Simulation summary

Task: estimate the DFT-HSE06 result for monoclinic Mg<sub>2</sub>ZnHgSSe<sub>3</sub> [Pm] (remark: doubtful: it includes the strain energy of another functional's geometry).
Answer: ΔE<sub>mix</sub> vs. Pm Mg<sub>3</sub>HgSSe<sub>3</sub> and Pm Zn<sub>3</sub>HgSSe<sub>3</sub> -8.779 meV per atom